compound, symmetry, system, theory, remark, mean electron mass [electron masses]
Zn2CdMgS4, Cm, -, PBEsol, -, 0.18
ZnMgO2, Pmmn, +1.2% uniaxial strain along [001], PBE, -, 0.25
PtTiS4, P2/m, on the lattice of HfPtS4, PBE+D3(BJ), doubtful, 1.38
Ti2PbSrO6, P4/mmm, +1.2% biaxial strain in the (001) plane, r2SCAN, -, 0.69